crystal & case & functional & result \\
\hline
gaseous Rh(NH2) & name: amidorhodium & ωB97M-V without VV10//ωB97X-D3(BJ) & permanent dipole moment 1.64 D \\
gaseous Ga(C7H13N2)(Me)2 (C7H13N2 has SMILES CN=C(C)C=C(C)[N-]C) & from the crystal with space group Pmmn, 2 formula units per primitive cell, hypothetical packing copied from the Al analogue & rev-vdW-DF2 & permanent dipole moment 2.35 D; lowest harmonic wavenumber 19 cm⁻¹; average Ga–N bond length 1.986 angstrom; average Ga–C bond length 1.985 angstrom \\
gaseous pyrrolidine & - & ωB97M-V without VV10//ωB97X-D3(BJ) & permanent dipole moment 1.33 D; mean electronic polarisability at zero frequency 8.48 Å³ \\
gaseous Cu(OH) & - & PBE0-D3(BJ) & dipole moment μ 3.79 D; HOMO energy level -6.85 eV; computed E$_{LUMO}$ − E$_{HOMO}$ 4.24 eV; zero-point vibrational correction 31.8 kJ mol⁻¹; standard entropy S° at 298 K 245 J/(mol K); ω of the strongest IR band (harmonic) 802 cm⁻¹ \\
gaseous Ga(triaz)3 & triaz: 1,3-diisopropyltriazenido & PBE0-D3(BJ) & dipole moment μ 0.12 D; HOMO energy level -6.06 eV; computed E$_{LUMO}$ − E$_{HOMO}$ 5.66 eV; zero-point vibrational correction 1615.8 kJ mol⁻¹; standard entropy S° at 298 K 884 J/(mol K); ω of the strongest IR band (harmonic) 1452 cm⁻¹ \\
gaseous Cu(acac) & name: (acetylacetonato)copper & ωB97M-V without VV10//ωB97X-D3(BJ) & permanent dipole moment 0.63 D \\
an isolated pair of neutral K and Zn atoms & lowest electronic state found, positive if the Zn end is positive & scalar-relativistic r2SCAN & permanent dipole moment (PDM) at R = 3 Å -0.77 D; permanent dipole moment (PDM) at R = 3.25 Å -1.18 D \\
gaseous PF3 & - & PBE0-D3(BJ) & total dipole moment 0.98 D; HOMO energy level -9.26 eV; computed frontier orbital energy gap 8.78 eV; vibrational energy at 0 K 22.5 kJ mol⁻¹; standard entropy S° at 298 K 273 J/(mol K) \\
gaseous AlMe2(NH2) & - & PBE0-D3(BJ) & dipole moment μ 0.49 D; HOMO energy level -7.24 eV; computed E$_{LUMO}$ − E$_{HOMO}$ 6.79 eV; zero-point vibrational correction 253.9 kJ mol⁻¹; standard entropy S° at 298 K 344 J/(mol K); ω of the strongest IR band (harmonic) 757 cm⁻¹ \\
gaseous Mg(NMe2)(OH) & name: (dimethylamido)(hydroxo)magnesium & ωB97M-V without VV10//ωB97X-D3(BJ) & permanent dipole moment 0.44 D \\
gaseous Al(NH2NH)Cl2 & - & ωB97X-D3(BJ) & total dipole moment 4.66 D \\
gaseous Y(C9H19N2)(C5Me5)2 (C9H19N2 has SMILES CCC(=NC(C)C)[N-]C(C)C) & from the crystal with space group P21/c, 4 formula units per primitive cell & rev-vdW-DF2 & permanent dipole moment 1.52 D; average Y–N bond length 2.368 angstrom; average Y–C bond length 2.692 angstrom \\
gaseous MoO2(cyclo[NSiH2NHSiH2])Br & - & ωB97X-D3(BJ) & total dipole moment 5.17 D \\
gaseous GeMe3Cl & - & PBE0-D3(BJ) & dipole moment μ 2.94 D; HOMO energy level -8.10 eV; computed E$_{LUMO}$ − E$_{HOMO}$ 7.72 eV; zero-point vibrational correction 292.4 kJ mol⁻¹; standard entropy S° at 298 K 381 J/(mol K); ω of the strongest IR band (harmonic) 850 cm⁻¹ \\
single gas-phase pair of neutral F and S atoms & lowest state identified, negative values mean the sulfur end is negative & scalar-relativistic r2SCAN & permanent dipole moment (PDM) at R = 0.8 Å -3.89 D; permanent dipole moment (PDM) at R = 0.9 Å -3.61 D; permanent dipole moment (PDM) at R = 1 Å -3.08 D; permanent dipole moment (PDM) at R = 1.1 Å -2.43 D; permanent dipole moment (PDM) at R = 1.2 Å -1.74 D; permanent dipole moment (PDM) at R = 1.3 Å -1.09 D \\
single gas-phase pair of neutral Cl and Hg atoms & lowest state identified, negative values mean the mercury end is negative & scalar-relativistic r2SCAN & permanent dipole moment (PDM) at R = 0.3 Å 4.07 D; permanent dipole moment (PDM) at R = 0.35 Å 1.47 D; permanent dipole moment (PDM) at R = 0.4 Å 1.94 D; permanent dipole moment (PDM) at R = 0.45 Å 3.80 D; permanent dipole moment (PDM) at R = 0.5 Å 0.66 D; permanent dipole moment (PDM) at R = 0.6 Å -2.53 D \\